Calculated properties

Calculations on the reaction HfCp2Cl2 → Hf(C5H5)2Cl* + Cl* (HfCp2Cl2 = dichlorobis(cyclopentadienyl)hafnium) on clean Co(0001) (supercell area of 0.84 nm²) with optB88-vdW//r2SCAN+rVV10 (remark: not checked against measurements) yield a ΔE_rxn (separated reactants → adsorbed products, surface annealed) of -1.80 eV.
With RPBE//r2SCAN+rVV10, we obtain for the reaction N-H* + MoOCl4 → N-MoOCl3* + HCl on TiN(111) fully covered by NH groups sitting where the next N atoms would be (supercell area of 0.93 nm²) (remark: r2SCAN+rVV10 missed its lab check on barriers; crowded by its periodic images; its electronic state is in doubt; the adsorbed molecule is an ion; the path was followed in a higher electronic state; the saddle may be that of another motion) an energy barrier with respect to the adsorbed state of 2.02 eV.
With rev-vdW-DF2//r2SCAN+rVV10, we obtain for the reaction C2H5S* + H2O → C2H6S + OH* at a full inhibitor layer of diethyl sulfide (bound by Et2S → C2H5S* + C2H5*; 2.7 per nm²) on clean W(110) (supercell area of 1.48 nm²) (remark: r2SCAN+rVV10 missed its lab check on layers' densities and losses; the reference surface relaxed to a lower form) an energy barrier with respect to the adsorbed state of 0.67 eV, an apparent activation energy relative to the separated reactants of 0.37 eV, a reaction energy before product desorption, relative to the separated reactants of 0.11 eV, a reaction energy from the separated reactants to the separated products of 1.64 eV, a ΔE_rxn (separated reactants → separated products, surface annealed) of 1.27 eV and a by-product desorption energy of 1.54 eV.
With rev-vdW-DF2//r2SCAN+rVV10, we obtain for the reaction Ru(PhEt)(Et-chd) → Ru(PhEt)* + Et-chd (Ru(PhEt)(Et-chd) = (1-ethyl-1,4-cyclohexadiene)(ethylbenzene)ruthenium) on dimerized Si(100)-(2×1) surface saturated with one Cl atom per dimer atom (supercell area of 1.18 nm²) (remark: not checked against measurements) a reaction energy before product desorption, relative to the separated reactants of 0.90 eV, a reaction energy from the separated reactants to the separated products of 1.40 eV and a by-product desorption energy of 0.50 eV.
With r2SCAN+rVV10, we obtain for RuO4 adsorbed on a full inhibitor layer of (dimethylamino)dimethyl(octyl)silane (bound by SiMe2(nOct)(NMe2) → SiC12H28N* + ½ H2; 1.9 per nm²) on clean Ru(0001) (supercell area of 1.57 nm²) (remark: the adsorbed precursor is ionized, so this holds only at about one per cell; the inhibitors move aside, over an unknown barrier) a shortest distance from the molecule's O to an inhibitor's H of 2.22 Å, a height of the precursor Ru atom above the topmost heavy atom of the undisturbed layer of -4.2 Å and a net Bader charge of the adsorbed molecule of -0.73 e.
Calculations on the reaction O-H* + MoO2Cl2 → O-MoO2Cl* + HCl at a full inhibitor layer of 3-hexyne (bound by hexyne + H* → C6H11*; 2.8 per nm²) on w-CoO(0001) with a bridging OH density of 5.7 × 10¹⁴ cm⁻² (Co native oxide model) (surface cell area 1.40 nm², p = 10 Pa) with transition-state theory on rev-vdW-DF2//r2SCAN+rVV10 (remark: not checked against measurements; a higher saddle may lie on the way; an unconfirmed saddle; this method nearly closes the oxide's gap; with estimated vibrations) yield an Arrhenius activation energy E_a with the adsorbed state as initial state, T = 400 °C of 1.25 eV, a common logarithm of the forward reaction rate coefficient (per second, from the adsorbed state) at 400 °C of 2.6 and a lg of the reactive collision probability at the surface at 400 °C of -11.3.
Calculations on the reaction Hf(NMe2)4 → HfC8H24N4(H)* (in which the surface's O-H bond parts, with what it took from the surface in brackets; Hf(NMe2)4 = tetrakis(dimethylamido)hafnium) at a full inhibitor layer of 1,2-ethanedithiol (bound by ethanedithiol + OH* → C2H5S2* + H2O; 3.3 per nm²) on amorphous HfO2 with 6.7 OH per nm² (1.19 nm² cell, gas at 10 Pa) with transition-state theory on HSE06-D3(BJ)//r2SCAN+rVV10 (remark: not checked against measurements; one patch of a glass that a learned potential made; other bonds change too; the product can fall back, so it assumes a further step that takes 1 s; with estimated vibrations) yield a log10 of the net turnover frequency in s⁻¹ at 150 °C, neglecting competing reactions of -6.8, a log10 of the net turnover frequency in s⁻¹ at 250 °C, neglecting competing reactions of -9.5 and a log10 of the net turnover frequency in s⁻¹ at 350 °C, neglecting competing reactions of -11.3.
With transition-state theory on optB88-vdW//r2SCAN+rVV10, we obtain for the reaction Mo(CO)3(cht·H)* + H2 → MoH(CO)3* + cht·H2 on methylated amorphous SiO2 (a model of SiOCH), with 2.8 Si-CH3 and 1.4 OH per nm², carrying the product of O-H* + Mo(cht)(CO)3 → O-Mo(CO)3(cht·H)* (surface cell area 1.45 nm², p = 10 Pa) (remark: not checked against measurements; a higher saddle may lie on the way; one patch of a glass that a learned potential made; the precursor's own reaction is doubtful; the slab may have a lower form; with estimated vibrations) a log10 of the net turnover frequency in s⁻¹ at 150 °C, neglecting competing reactions of -9.6, a log10 of the net turnover frequency in s⁻¹ at 250 °C, neglecting competing reactions of -7.3, a log10 of the net turnover frequency in s⁻¹ at 350 °C, neglecting competing reactions of -5.8 and a log10 of the net turnover frequency in s⁻¹ at 450 °C, neglecting competing reactions of -4.7.